compound  space group  method  result
CeZrV2O6 (cerium zirconium vanadium oxide)  No. 146  r²SCAN+U  shortest V–O bond length 2.00 angstrom; shortest Zr–O bond length 2.08 angstrom; shortest Ce–O bond length 2.31 angstrom
V12Fe3Ni intermetallic  No. 47  r²SCAN  V–V nearest-neighbor distance 2.30 angstrom; shortest V–Fe bond length 2.58 angstrom; shortest V–Ni bond length 2.60 angstrom
Li2PdBr5 (lithium palladium bromide)  No. 63  r²SCAN+rVV10  shortest Pd–Br bond length 2.45 angstrom; shortest Li–Br bond length 2.58 angstrom
Sr4Rh intermetallic  No. 43  r²SCAN  shortest Sr–Rh bond length 2.87 angstrom
CuCaSrGe2Si  No. 69  r²SCAN  shortest Cu–Si bond length 2.25 angstrom; shortest Cu–Ge bond length 2.36 angstrom; shortest Ca–Ge bond length 3.23 angstrom; shortest Sr–Ge bond length 3.31 angstrom
SrMgRu2Ge2 (strontium magnesium ruthenium germanide)  No. 99  r²SCAN  shortest Ru–Ge bond length 2.42 angstrom; shortest Mg–Ru bond length 2.81 angstrom; shortest Sr–Ge bond length 3.15 angstrom
La2Pd3Cu intermetallic  No. 25  r²SCAN  shortest Pd–Cu bond length 2.47 angstrom; Pd–Pd nearest-neighbor distance 2.67 angstrom; shortest La–Pd bond length 3.12 angstrom
K2LiPaTe4 (potassium lithium protactinium telluride)  No. 10  r²SCAN+rVV10  shortest Pa–Te bond length 2.93 angstrom; shortest Li–Te bond length 3.03 angstrom; shortest K–Te bond length 3.44 angstrom
Ba2Ag6ZnGa  R-3m  r²SCAN  shortest Ag–Ga bond length 2.55 angstrom; shortest Ag–Zn bond length 2.62 angstrom; shortest Ba–Ag bond length 3.49 angstrom
Ba2SrCaPd intermetallic  No. 123  r²SCAN  shortest Ca–Pd bond length 2.95 angstrom; shortest Ba–Pd bond length 3.16 angstrom; shortest Ba–Sr bond length 4.32 angstrom
La2Rh3Cu intermetallic  No. 166  r²SCAN  shortest Rh–Cu bond length 2.61 angstrom; shortest La–Rh bond length 2.98 angstrom
AuZn5 intermetallic  No. 189  r²SCAN  Zn–Zn nearest-neighbor distance 2.70 angstrom; shortest Au–Zn bond length 2.73 angstrom
Zr5Ge3P  No. 193  r²SCAN  shortest Zr–P bond length 2.58 angstrom; shortest Zr–Ge bond length 2.81 angstrom; Zr–Zr nearest-neighbor distance 2.89 angstrom
Ti13Si3 (titanium silicide)  No. 25  r²SCAN  Ti–Ti nearest-neighbor distance 2.66 angstrom; shortest Ti–Si bond length 2.70 angstrom
Rb2CoMnBr6 (rubidium cobalt manganese bromide)  No. 2  r²SCAN+U+rVV10  shortest Co–Br bond length 2.59 angstrom; shortest Mn–Br bond length 2.66 angstrom; shortest Rb–Br bond length 3.45 angstrom
C12H16Cu3N16O2  No. 12  r²SCAN+rVV10  shortest C–H bond length 1.09 angstrom; N–N nearest-neighbor distance 1.31 angstrom; shortest C–N bond length 1.33 angstrom; shortest C–O bond length 1.42 angstrom; shortest Cu–N bond length 1.97 angstrom
Rb3K3HgF8 (rubidium potassium mercury fluoride)  No. 166  r²SCAN  shortest Hg–F bond length 2.33 angstrom; shortest K–F bond length 2.66 angstrom; shortest Rb–F bond length 2.77 angstrom
Na2BaU2O7 (sodium barium uranium oxide)  No. 139  r²SCAN+U  shortest U–O bond length 2.01 angstrom; shortest Na–O bond length 2.33 angstrom; shortest Ba–O bond length 2.95 angstrom
Mg3Ag4In2 intermetallic  No. 164  r²SCAN  Ag–Ag nearest-neighbor distance 2.81 angstrom; shortest Mg–Ag bond length 2.82 angstrom; shortest Ag–In bond length 2.87 angstrom
Ca8Bi5Sb (calcium bismuth antimonide)  No. 82  r²SCAN+rVV10  shortest Ca–Sb bond length 3.18 angstrom; shortest Ca–Bi bond length 3.22 angstrom
WCaSrBaO6  No. 216  r²SCAN  shortest W–O bond length 1.92 angstrom; shortest Ca–O bond length 2.25 angstrom; shortest Ba–O bond length 2.95 angstrom; shortest Sr–O bond length 2.95 angstrom
Na2MnScSe4  P2/m  r²SCAN  shortest Mn–Se bond length 2.60 angstrom; shortest Sc–Se bond length 2.69 angstrom; shortest Na–Se bond length 2.94 angstrom
BaEr2CoO5 (barium erbium cobalt oxide)  No. 71  r²SCAN+U  shortest Co–O bond length 1.87 angstrom; shortest Er–O bond length 2.21 angstrom; shortest Ba–O bond length 2.86 angstrom
Sc5Ni2Pd intermetallic  No. 140  r²SCAN  Ni–Ni nearest-neighbor distance 2.53 angstrom; shortest Sc–Ni bond length 2.69 angstrom; shortest Sc–Pd bond length 2.93 angstrom